Simulation summary

| Compound | Case | Method | Mean Bader charge of Sr [e] | Mean Bader charge of Hf [e] | Mean Bader charge of W [e] | Mean Bader charge of O [e] |
|---|---|---|---|---|---|---|
| antipolar orthorhombic Pbca HfO₂ with cation fractions of 6.25% strontium and 6.25% tungsten | fully relaxed Hf₂₈Sr₂W₂O₆₄ supercell, one special quasi-random structure | r2SCAN+rVV10 | 1.59 | 2.73 | 3.14 | -1.34 |